Fm-3m Pt(100) on I4/mmm OsAl2(001) was studied in r2SCAN+rVV10 (remark: this method failed a lab check: work of separation), where its work of separation equals 5.43 J/m².

MgBr2 (0001) (P-3m1)/FeSe2 (001) (Pnnm) was studied in r2SCAN+rVV10, where its work of separation equals 0.217 J/m², its shortest distance across equals 3.49 Å and its interface dipole equals -0.182 eV.

Cr2AlC (0001) (P63/mmc)/TiSi2 (010) (Fddd) was studied in r2SCAN+rVV10, where its work of separation equals 4.70 J/m², its shortest distance across equals 2.32 Å and its contact potential equals 0.151 eV.

Within r2SCAN+rVV10, Pnma SnS(100) on R-3c Ga2O3(10-11) is found to have a work of separation of 0.723 J/m², a shortest distance across of 2.16 Å and an interface dipole of -1.15 eV.

Mo5Si3 (110) (I4/mcm)/BN (0001) (P63/mmc) was studied in r2SCAN+rVV10 (remark: this method failed a lab check: work of separation), where its work of separation equals 0.429 J/m².

Within r2SCAN+rVV10, TlBr (100) (Pm-3m)/SrTiO3 (100) (Pm-3m), lattice match 2 is found to have a work of separation of 0.441 J/m², a shortest distance across of 2.81 Å and an interface dipole of -0.211 eV.

Within r2SCAN+rVV10, WSe2 (0001) (P63/mmc)/K3As (0001) (P63/mmc) is found to have a work of separation of 0.353 J/m², a shortest distance across of 3.37 Å and an interface dipole of 1.76 eV.

Within r2SCAN+rVV10, Pmc21 AlGaN2(100) [wurtzite (11-20)] on Pnma Ba3GeO(010) is found to have a work of separation of 1.19 J/m², a shortest distance across of 1.77 Å and an interface dipole of 1.46 eV.

Within r2SCAN+rVV10, RuSe2 (100) (Pa-3)/SrS (100) (Fm-3m) is found to have a work of separation of 0.714 J/m², a shortest distance across of 3.02 Å and an interface dipole of 1.13 eV.

Ti2C (100) (Fd-3m)/Rh (100) (Fm-3m) was studied in r2SCAN+rVV10, where its work of separation equals 4.86 J/m², its shortest distance across equals 2.03 Å and its contact potential equals -1.23 eV.

Within r2SCAN+rVV10, P3121 Te(10-10) on P63/mmc MoTe2(0001), fit 2 is found to have a work of separation of 0.272 J/m², a shortest distance across of 3.56 Å and an interface dipole of 0.0335 eV.

CdSiAs2 (110) (I-42d)/La2Si2O7 (001) (P21/c) was studied in r2SCAN+rVV10, where its work of separation equals 0.775 J/m², its shortest distance across equals 1.70 Å and its interface dipole equals 0.673 eV.